crystal; case; theory; shortest interfacial O–Rh bond, adsorbate O to surface Rh [Å]; internal O-H bond length of the adsorbate [Å]; adsorbate O–O bond length [Å]
H2O2 adsorbed on Rh(111) precovered with 11.9 O per nm²; 1.01 nm² cell; rev-vdW-DF2; 2.23; 0.99; 1.47